We ran DFT-PBEsol on a neutral Si vacancy (VSi) in Sc2SiO5 (I41/amd) (32-atom cell) and found that its net spin moment of the cell is 3.999 μB and its largest spin moment on one atom is 0.616 μB.
When ordered In0.75Ga0.25Te0.625Se0.125S0.25 (Cm) is calculated with PBEsol+D3 (remark: doubtful: it includes the strain energy of another functional's geometry), the formation energy is -0.37 eV per atom.
When Zn substituting for Bi in skippenite (Bi2Se2Te) (R-3m) (1 in 14) is calculated with HSE06+D3(BJ) (remark: doubtful: it includes the strain energy of another functional's geometry), the substitution energy is 0.52 eV.
In the lab, undoped S (native sulfur, Fddd) shows a band gap of 2.6 eV (approximate). When Mg at a substitutional site (MgS) (site 1 of 2) in S (P32) (1 in 27) is calculated with OFR2, the calculated widest gap near the Fermi level is 1.715 eV and the calculated gap between filled and empty levels is 1.715 eV.
When the (100) surface of layered perovskite Sr2RuO4 (I4/mmm) (5.7 Å film) is calculated with DFT-r2SCAN, the surface energy is 1.32 J/m².
We ran DFT-HSE06 on ordered Cd0.4Hg0.4Zn0.2S (Cm) and found that its calculated smallest direct gap is 1.442 eV.
We ran DFT-PBEsol on a (10-10) film of TaCrAlC (about 8 Å thick (on the ordered crystal's own axes), with Ti for the outermost Al) (remark: doubtful) and found that its density of states within about 0.2 eV of the Fermi level is 0.796 states/eV per atom, its spin polarisation near the Fermi level is -0.74 % and its largest spin moment on one atom is 2.078 μB.
When ordered Rb0.5K2.5P (P3m1) is calculated with DFT-PBEsol, the lowest optical phonon at the zone centre (negative if imaginary) is 51.07 cm⁻¹.
We ran DFT-r2SCAN on a C-on-N substitution (CN) (site 2 of 6) in Zr4TiNbN6 (P3m1) (1 in 24) (remark: doubtful: the cells may differ in a second way, such as a distortion that only some of them made, so their differences needn't come from the stated change) and found that its substitution energy is 1.41 eV.
We ran PET-OMAD-S (machine-learned potential) on a neutral Cu vacancy in YCuSe2 (P21/c) (32-atom cell, from the pure elements) and found that its formation energy is 0.10 eV.
When HfS2 (Fd-3m) is calculated with DFT-r2SCAN, the volume is 23.0 Å³ per atom.
We ran DFT-PBEsol on an Ag-on-Zn substitution (AgZn) in Sc4Co3Zn (P4/mmm) (1 in 4) (remark: doubtful) and found that its substitution energy is 0.10 eV.
We ran DFT-r2SCAN on a neutral I vacancy in Cu2HgI4 (P-42m) (28-atom cell, from the pure elements) and found that its formation energy is 1.64 eV.
When Fe substituting for Ru in YRuGa5 (P4/mmm) (1 in 4) is calculated with DFT-r2SCAN, the lattice constant a is 4.261 Å, the lattice constant c is 6.856 Å, the mean distance from the doped site to its 8 nearest neighbours is 2.447 Å and the change in volume per atom is -1.270 %.
When Sr substituting for La (6-fold site) in La3NbO7 (Pnma) (1 in 12) is calculated with DFT-PBEsol (remark: doubtful), the net spin moment of the cell is 0.663 μB and the largest spin moment on one atom is 0.064 μB.
We ran DFT-HSE06 on a neutral Al interstitial in La2Ir3CuAl4 (C222) (30-atom cell, from the pure elements) (remark: doubtful: it includes the strain energy of another functional's geometry) and found that its formation energy is 1.23 eV.
When LaPd8In2 (P-1) is calculated with DFT-r2SCAN, the volume is 17.2 Å³ per atom.
We ran TM on Ba3SrAu2O (Immm) and found that its density of states within about 0.4 eV of the Fermi level is 0.754 states/eV per atom.
When the (110) surface of Mn2CoSb (F-43m) (6.3 Å film) is calculated with DFT-r2SCAN (remark: doubtful), the work function is 4.41 eV.
We ran DFT-HSE06 on K2H2MnOF5 (P21/m) (remark: not the ground state) and found that its lattice constant a is 6.010 Å, its lattice constant b is 8.168 Å and its lattice constant c is 6.470 Å.
When MoInO4 (P21/c) is calculated with DFT (LDA) (remark: doubtful: it includes the strain energy of another functional's geometry), the formation energy is -2.09 eV per atom.
We ran DFT-r2SCAN on a neutral Zr vacancy (VZr) in ZrPd3 (Pm-3m) (32-atom cell) and found that its mean outward shift of the defect site's first shell of neighbours is -0.004 Å and its largest shift of a host atom is 0.004 Å.
When a Na-on-Ti substitution (NaTi) in L12 TiPd3 (1 in 8) is calculated with DFT-PBEsol, the substitution energy is 1.85 eV.
When WCrB (Pnma) is calculated with DFT (LDA) (remark: doubtful: it includes the strain energy of another functional's geometry), the formation energy is -0.38 eV per atom.
We ran DFT-r2SCAN on Sc5Al3 (I4/mmm) and found that its formation energy is -0.37 eV per atom.
When Y3As2PO12 (C222) is calculated with DFT-r2SCAN, the electron effective mass is 0.67 electron masses.
We ran optB86b-vdW on the (110) surface of YScIrZn (F-43m) (9.5 Å film) (remark: doubtful: it includes the strain energy of another functional's geometry) and found that its surface energy is 1.35 J/m².
We ran DFT (LDA) on a neutral In vacancy (VIn) (site 1 of 2) in CaIn2PbBr6 (R3) (30-atom cell) and found that its calculated widest gap near the Fermi level is 1.891 eV and its calculated gap between filled and empty levels is 0.185 eV.
We ran r²SCAN+rVV10 on Mn substituting for Ni in NiBi (Cmcm) (1 in 12) and found that its density of states within about 0.4 eV of the Fermi level is 0.612 states/eV per atom, its spin polarisation near the Fermi level is -6.19 %, its net spin moment of the cell is 4.478 μB and its largest spin moment on one atom is 3.947 μB.
We ran DFT-HSE06 on the SrSnTeO6(11-20) surface (P312) (10.7 Å film) and found that its electron affinity is 4.38 eV.
We ran rVV10 on a neutral Se vacancy (next to 1 Hf and 2 Sn) in HfSnPtSe6 (Cm) (27-atom cell, from the pure elements) and found that its formation energy is 1.43 eV.
We ran RS-DDH on a neutral Mn vacancy (VMn) (site 2 of 2) in Na2MnSiSe4 (P-4) (32-atom cell) and found that its calculated widest gap near the Fermi level is 2.144 eV, its calculated gap between filled and empty levels is 0.945 eV, its net spin moment of the cell is 5 μB and its largest spin moment on one atom is 4.539 μB.